formula & symmetry & observed & method & remark & result \\
\hline
MnNiAlSi & F-43m, No. 216 & - & DFT (PBE) & - & elastic constant C12 151.1 GPa; elastic constant C44 114.7 GPa; largest spin moment on one atom 0.187 μB; Poisson's ratio (Hill average) 0.301; longitudinal speed of sound in a polycrystal 7.071 km/s; transverse speed of sound in a polycrystal 3.775 km/s \\
FeCoNi & P3m1, No. 156 & FeCoNi (Fm-3m): Poisson's ratio 0.35 (polycrystal) & DFT (PBEsol) & - & elastic constant C12 168.2 GPa; elastic constant C13 117.3 GPa; elastic constant C33 395.3 GPa; elastic constant C44 50.49 GPa; largest spin moment on one atom 2.388 μB; Poisson's ratio (Hill average) 0.357 \\
FePtNi & P3m1, No. 156 & - & DFT (PBEsol) & - & elastic constant C12 156.3 GPa; elastic constant C13 141.6 GPa; elastic constant C33 395.3 GPa; elastic constant C44 79.61 GPa; largest spin moment on one atom 2.775 μB; Poisson's ratio (Hill average) 0.311 \\
CoPdNi & I4mm, No. 107 & - & DFT (PBEsol) & - & elastic constant C12 102.1 GPa; elastic constant C13 177.5 GPa; elastic constant C33 285.8 GPa; elastic constant C44 131.5 GPa; largest spin moment on one atom 1.819 μB; Poisson's ratio (Hill average) 0.304 \\
FePt2Hg & P4/mmm & - & DFT (PBE) & - & elastic constant C12 101.6 GPa; elastic constant C13 133.9 GPa; elastic constant C33 200.6 GPa; elastic constant C44 34.94 GPa; largest spin moment on one atom 3.102 μB; Poisson's ratio (Hill average) 0.379 \\
L10 NiPd & P4/mmm & - & DFT (PBE) & - & elastic constant C12 110.6 GPa; elastic constant C13 153.7 GPa; elastic constant C33 219.3 GPa; elastic constant C44 103.9 GPa; largest spin moment on one atom 0.774 μB; Poisson's ratio (Hill average) 0.327 \\
MnFeCo2 & P4mm & - & DFT (PBEsol) & doubtful & elastic constant C12 1.25 GPa; elastic constant C13 116.0 GPa; elastic constant C33 262.5 GPa; elastic constant C44 182.2 GPa; largest spin moment on one atom 1.523 μB; Poisson's ratio (Hill average) 0.197 \\
YLu₂ScO₆ & R3, No. 146 & - & DFT (PBEsol) & - & elastic constant C12 111.1 GPa; elastic constant C13 69.04 GPa; elastic constant C33 178.7 GPa; elastic constant C44 62.69 GPa; Poisson's ratio (Hill average) 0.266; longitudinal speed of sound in a polycrystal 5.803 km/s \\
MnFeNi & I4mm, No. 107 & - & DFT (PBEsol) & doubtful & elastic constant C12 42.65 GPa; elastic constant C13 155.5 GPa; elastic constant C33 333.2 GPa; elastic constant C44 175.1 GPa; largest spin moment on one atom 1.634 μB; Poisson's ratio (Hill average) 0.256 \\
PdNiAu₂ & P4/mmm, No. 123 & - & DFT (PBE) & - & elastic constant C12 144.5 GPa; elastic constant C13 155.0 GPa; elastic constant C33 165.8 GPa; elastic constant C44 76.06 GPa; largest spin moment on one atom 0.440 μB; Poisson's ratio (Hill average) 0.420 \\
Sr₂MnSnO₆ & P-3m1, No. 164 & - & DFT (PBE) & - & elastic constant C12 34.91 GPa; elastic constant C13 16.65 GPa; elastic constant C33 230.0 GPa; elastic constant C44 4.61 GPa; Poisson's ratio (Hill average) 0.340 \\
Fe2PtPd & P4/mmm & - & DFT (PBE) & - & elastic constant C12 73.94 GPa; elastic constant C13 137.3 GPa; elastic constant C33 275.3 GPa; elastic constant C44 103.9 GPa; largest spin moment on one atom 2.948 μB \\
VNiSi & F-43m, No. 216 & - & DFT (PBEsol) & - & elastic constant C12 140.7 GPa; elastic constant C44 92.59 GPa; largest spin moment on one atom 0.726 μB \\